* Ba4Cd2BiAsSb2 (space group Pm): r²SCAN mean distance from the Cd site to its first shell of neighbours 3.117 Å
* Cd6SeSTe4 (space group C2, #5): HSE mean distance from the Cd site to its first shell of neighbours 2.759 Å
* Cd3Se2Te (space group C2): GGA-PBEsol mean distance from the Cd site to its first shell of neighbours 2.730 Å